DFT results

- PbAl2S4 (Cccm, #66): r2SCAN Bader partial charge averaged over Pb sites 1.22 e, Bader partial charge averaged over Al sites 2.35 e, Bader partial charge averaged over S sites -1.48 e
- Sr3Mg2Bi4 (C2/m, #12): r²SCAN+rVV10 (remark: metallic, and in good metals electrons carry most of the heat) B/G 1.69, longitudinal wave velocity 3.11 km s⁻¹, shear sound velocity 1.79 km s⁻¹, Debye sound velocity vD 1.98 km s⁻¹, Debye temperature 184 K, amorphous limit of the lattice thermal conductivity 0.36 W/mK